DFT results

Within DFT-r2SCAN, In5Hf6Sb (Cmmm, #65) is found to have a DOS(EF) of 0.51 per eV per atom.